formula & space group & case & method & remark & result \\
\hline
La$_{3}$Se$_{2}$S & P$\bar{3}$m1 & neutral La monovacancy (VLa) (next to 6 Se), 24-atom cell, chemical potentials of the pure elements & vdW-DF3-opt2 & doubtful: it includes the strain energy of another functional's geometry & energy of formation 2.02 eV \\
A15 IrNb$_{3}$ & - & substitutional Cd on the Nb site (CdNb), sublattice concentration 1/24 & r2SCAN+SOC & - & N(E) within ~0.4 eV of E$_{F}$ 0.646 states/eV per atom \\